First-principles data

tetragonal La₂RuNi₃Si₄ (P4̄m2, #115), Pd incorporated on the Ru sublattice, 1/4 substitution; MACE-MPA-0 (machine-learned potential); ΔE_sub -0.13 eV
tetragonal MgTl₂SnTe₄ (I4̄2m, #121), Al incorporated on the Sn sublattice, 1/4 substitution; r2SCAN; ΔE_sub -0.17 eV
cubic Fr₂LaAgBr₆ (Fm3̄m, #225), S incorporated on the Br sublattice, 1/18 substitution; PBEsol (remark: doubtful: the cell isn't fully relaxed); ΔE_sub 2.38 eV
rocksalt PuTe, Lu incorporated on the Pu sublattice, 1/16 substitution; r2SCAN; ΔE_sub 1.01 eV
Sr3AsClBr2 (P4/mmm), Se substituting for Br, 1 in 8; r2SCAN; ΔE_sub 1.75 eV
orthorhombic Ca₂MgCu₃As₄ (C222, #21), Ag incorporated on the Cu sublattice (4-fold site), 1/9 substitution; LDA (remark: doubtful: it includes the strain energy of another functional's geometry); ΔE_sub -0.17 eV
scheelite SrWO₄, Te incorporated on the W sublattice, 1/10 substitution; PBEsol (remark: doubtful: two programs disagree under PBEsol); ΔE_sub 5.48 eV
hexagonal Mg₂Cu₃Ga (P6₃/mmc, #194), Hg incorporated on the Ga sublattice, 1/6 substitution; r2SCAN+SOC (remark: doubtful: it includes the strain energy of another functional's geometry); ΔE_sub 0.76 eV
cubic PdCu₄In (F4̄3m, #216), Sn incorporated on the In sublattice, 1/4 substitution; HSE06; ΔE_sub 0.27 eV
tetragonal ZrNbRu₂ (P4/mmm, #123), Hf incorporated on the Zr sublattice, 1/8 substitution; r2SCAN; ΔE_sub -0.27 eV
6H-Ba₄Ta₂O₉ (P6₃/m, #176), Hf incorporated on the Ba sublattice (site 2 of 3), 1/8 substitution; LDA (remark: doubtful: it includes the strain energy of another functional's geometry); ΔE_sub -0.83 eV
moganite (SiO₂) (C2/c, #15), Zn incorporated on the Si sublattice (site 2 of 2), 1/18 substitution; r2SCAN; ΔE_sub 9.78 eV